According to r2SCAN, PtGa₈O₈ in Fm-3m, No. 225 has a mean Bader basin volume V_Bader of Pt of 25.1 Å^3, a mean Bader basin volume V_Bader of Ga of 10.5 Å^3 and a mean Bader basin volume V_Bader of O of 12.3 Å^3. At the r2SCAN level, Cu3AsSe2S2 in Fmm2 shows a mean Bader basin volume V_Bader of Cu of 14.1 Å^3, a mean Bader basin volume V_Bader of As of 17.9 Å^3, a mean Bader basin volume V_Bader of Se of 26.1 Å^3 and a mean Bader basin volume V_Bader of S of 22.7 Å^3. According to r2SCAN, MgHfRh₂ in Fm-3m, No. 225 has a mean Bader basin volume V_Bader of Mg of 5.2 Å^3, a mean Bader basin volume V_Bader of Hf of 12.9 Å^3 and a mean Bader basin volume V_Bader of Rh of 22.6 Å^3. At the r2SCAN level, Mg₁₇CuAl₁₁ in Cm, No. 8 shows a mean Bader basin volume V_Bader of Mg of 8.2 Å^3, a mean Bader basin volume V_Bader of Cu of 34.3 Å^3 and a mean Bader basin volume V_Bader of Al of 35.4 Å^3. According to r2SCAN, Sr₄CaH₁₀ in R-3m, No. 166 has a mean Bader basin volume V_Bader of Sr of 19.6 Å^3, a mean Bader basin volume V_Bader of Ca of 14.5 Å^3 and a mean Bader basin volume V_Bader of H of 14.7 Å^3. At the r2SCAN level, MnHf₃N₄ in I4/mmm, No. 139 shows a mean Bader basin volume V_Bader of Mn of 9.3 Å^3, a mean Bader basin volume V_Bader of Hf of 10.8 Å^3 and a mean Bader basin volume V_Bader of N of 12.4 Å^3. According to r2SCAN, La₂Ni₃ in Immm, No. 71 has a mean Bader basin volume V_Bader of La of 21.9 Å^3 and a mean Bader basin volume V_Bader of Ni of 17.0 Å^3. At the r2SCAN level, Ti4PdC2 in Cmcm shows a mean Bader basin volume V_Bader of Ti of 9.9 Å^3, a mean Bader basin volume V_Bader of Pd of 23.8 Å^3 and a mean Bader basin volume V_Bader of C of 13.8 Å^3. According to r2SCAN, Ag2As2O7 in C2/m has a mean Bader basin volume V_Bader of Ag of 16.7 Å^3, a mean Bader basin volume V_Bader of As of 7.8 Å^3 and a mean Bader basin volume V_Bader of O of 15.0 Å^3. At the r2SCAN level, Fe₄Ni₃ in I4/mmm, No. 139 shows a mean Bader basin volume V_Bader of Fe of 11.2 Å^3 and a mean Bader basin volume V_Bader of Ni of 11.8 Å^3. According to r2SCAN, Mg₁₄CuZn in P-6m2, No. 187 has a mean Bader basin volume V_Bader of Mg of 11.6 Å^3, a mean Bader basin volume V_Bader of Cu of 46.6 Å^3 and a mean Bader basin volume V_Bader of Zn of 43.9 Å^3. According to r2SCAN, GaCr5S8 in Cm has a mean Bader basin volume V_Bader of Ga of 24.6 Å^3, a mean Bader basin volume V_Bader of Cr of 9.5 Å^3 and a mean Bader basin volume V_Bader of S of 23.0 Å^3. At the r2SCAN+rVV10 level, CsCuIn₂Br₈ in R-3, No. 148 shows a mean Bader basin volume V_Bader of Cs of 39.5 Å^3, a mean Bader basin volume V_Bader of Cu of 13.1 Å^3, a mean Bader basin volume V_Bader of In of 19.1 Å^3 and a mean Bader basin volume V_Bader of Br of 36.0 Å^3. At the r2SCAN level, La₂MgRh₃Sn₄ in P-4m2, No. 115 shows a mean Bader basin volume V_Bader of La of 23.4 Å^3, a mean Bader basin volume V_Bader of Mg of 6.7 Å^3, a mean Bader basin volume V_Bader of Rh of 24.2 Å^3 and a mean Bader basin volume V_Bader of Sn of 25.3 Å^3. According to r2SCAN, Ba3Pt2Zn2 in Immm has a mean Bader basin volume V_Bader of Ba of 29.2 Å^3, a mean Bader basin volume V_Bader of Pt of 36.2 Å^3 and a mean Bader basin volume V_Bader of Zn of 21.7 Å^3. At the r2SCAN+U level, Li6FeBr8 in I4/mmm shows a mean Bader basin volume V_Bader of Li of 3.9 Å^3, a mean Bader basin volume V_Bader of Fe of 11.9 Å^3 and a mean Bader basin volume V_Bader of Br of 36.6 Å^3.